Calculated properties

crystal  symmetry  case  functional  result
Ni3Zn2Al  P4/mmm, #123  -  MACE-MPA-0 (machine-learned potential)  single-crystal elastic constant C44 108.8 GPa
Sn2PtS2Se4  Cm, #8  isolated sheet, thickness 1 layer  PBE+D3(BJ)  formation enthalpy -0.3 eV per atom
LiNb2O5  Pmmn, #59  (0 1 0) facet, 12.1 Å slab  DFT-PBEsol  E_surf 0.8 J/m²
bismuth antimonide (BiSb)  R3m, #160  (11-20) facet, 8.9 Å slab  WC  ionization potential 4.4 eV